According to r2SCAN, O₄TaTi (I4̄m2, No. 119) has an enthalpy of formation of -3.1 eV per atom. At the LDA level, CdSe₅Sn₄ (I4/m, No. 87) (remark: doubtful: it includes the strain energy of another functional's geometry) shows an enthalpy of formation of -0.5 eV per atom.